rhombohedral Pt1 S2 [No. 166] by SCAN => hole effective mass (harmonic mean over directions) 1.029 mₑ
orthorhombic Al5 As1 P2 Sb2 [No. 44] by optB88-vdW => hole effective mass (harmonic mean over directions) 0.322 mₑ